DFT results

tetragonal CaYRh2 (P4/mmm) by PBEsol (remark: without LO-TO splitting) → highest Γ-point phonon frequency 247 1/cm
c-titanium(IV) sulfide by HSEsol (remark: without LO-TO splitting) → highest Γ-point phonon frequency 403 1/cm
tetragonal MgCuP (P4/nmm) by PBEsol (remark: without LO-TO splitting) → highest Γ-point phonon frequency 344 1/cm
cubic K2SiCl6 (Fm-3m), in the Rb2SiCl6 lattice by PBEsol (remark: without LO-TO splitting) → highest Γ-point phonon frequency 414 1/cm
monoclinic In2Te (C2/m) by PBEsol (remark: without LO-TO splitting) → highest Γ-point phonon frequency 112 1/cm
tetragonal HfRuCuSi2 (I-4m2), +2.25% (001) biaxial strain by r²SCAN (remark: without LO-TO splitting) → highest Γ-point phonon frequency 532 1/cm
tetragonal NbPt2 (I4/mmm) by PET-OMat-S (machine-learned potential) (remark: without LO-TO splitting) → highest Γ-point phonon frequency 167 1/cm
TiPd2 (I4/mmm) by EAM (force field) (remark: doubtful: it relaxed to a cell whose proportions differ from the given one's by over 8%; without LO-TO splitting) → highest Γ-point phonon frequency 232 1/cm